Calculated properties

Ir₂La₂Y₃ (C2/m)
functional: r2SCAN meta-GGA
volume per atom: 28.5 A^3/atom

Al₃Si₂Y₃Zn (P6̄2m)
functional: r2SCAN meta-GGA
volume per atom: 19.5 A^3/atom

ordered Ba₂Sb₀.₅P₀.₅ (P4/mmm)
functional: r²SCAN+rVV10
volume per atom: 41.2 A^3/atom

AuCaLaSe₃ (P2₁/m)
functional: r²SCAN+rVV10
volume per atom: 26.2 A^3/atom

Ce3Br7Cl (P3m1)
functional: r²SCAN+rVV10
volume per atom: 37.4 A^3/atom

Ba5MgIn2 (I4/mcm)
functional: r2SCAN meta-GGA
volume per atom: 48.0 A^3/atom

B₂Co₃Mg (P6/mmm)
functional: r2SCAN meta-GGA
volume per atom: 9.9 A^3/atom

Cs₂GeOSSe (C2/m)
functional: r²SCAN+rVV10
volume per atom: 31.6 A^3/atom

As₄Ba₂Sn₂Sr (C2/m)
functional: r²SCAN+rVV10
volume per atom: 30.6 A^3/atom

Ba₂CuF₂O₂ (I4/mmm)
functional: r²SCAN+U
volume per atom: 16.9 A^3/atom

C₁₁H₁₂NO₅P (P2₁)
functional: r²SCAN+rVV10
volume per atom: 9.3 A^3/atom

Mo₃Ta₅ (C2/m)
functional: r2SCAN meta-GGA
volume per atom: 17.0 A^3/atom